{"formula": "reaction of adsorbed Cp with adsorbed atomic O to form adsorbed cyclo[CCHCHCHCH] and adsorbed OH on Mo(111)", "xc": "optB88-vdW//rev-vdW-DF2", "remark": "not checked against measurements", "reaction energy (each species adsorbed separately) [eV]": 0.63}
{"formula": "dissociation of adsorbed CH2CHOH into adsorbed CH2COH and H on Rh(111)", "xc": "rev-vdW-DF2", "remark": "not checked against measurements", "reaction energy (each species adsorbed separately) [eV]": -0.26}